First-principles data

m-ZrO2, Ca_{Zr}–Cl_{O} center, charge 0, spin 1/2, on the O site with 3 Zr at a mean 2.09 Å, about C1 symmetry, nucleus: Ca with 6 O at 2.17 to 2.44 Å and 1 Cl at 2.59 Å, part of the defect, 2.31 Å from the atom with the most spin
functional: r²SCAN on HSE06 geometries
remark: this charge is never the stable one
calcium-43 NQCC: -2.14 MHz
∫(ρ↑ − ρ↓) dV over the atom's Voronoi cell: -0.001 electrons